Calculated properties

[DFT-r2SCAN] Sr2ZnMoN4 (#59) (remark: elastically unstable): mass density = 5.18 g/cc
[r2SCAN+rVV10] SrLaSe2F (#129) (remark: elastically unstable): mass density = 5.10 g/cc
[DFT-r2SCAN] SrAu4Ge3 (#123): mass density = 10.9 g/cc
[r2SCAN+U] Cs2NaTiF6 (#12): mass density = 4.27 g/cc